Crystal, Space group, System, Functional, Calculated largest gap near E_F [eV], Calculated occupied-unoccupied gap [eV]
orthorhombic Cd3Se2Te, "Fdd2, No. 43", "neutral missing tellurium atom (VTe), calculated in a cell of 24 atoms", r2SCAN+rVV10, 1.173, 1.173